DFT results

Calculations on MoOCl4 adsorbed on pristine C54-TiSi2(001) (1.57 nm² periodic slab, gas held at 10 Pa) with transition-state theory on optB88-vdW//r2SCAN+rVV10 (remark: not checked against measurements; a lower, reacted state exists; the slab has a lower form) yield a log10 of the equilibrium fractional coverage of the molecular (non-dissociated) precursor state at 250 °C, ignoring its reactions of 0.0. With r2SCAN, we obtain for hydrogen interstitial (H_i) in amorphous In-Zn oxide with In:Zn = 1:3 (q = 0, d(H–Zn) = 1.72, 2.02, 2.02 Å, shortest d(H–O) = 2.13 Å) (remark: a learned potential made the glass) a Bader charge of H of -0.19 e.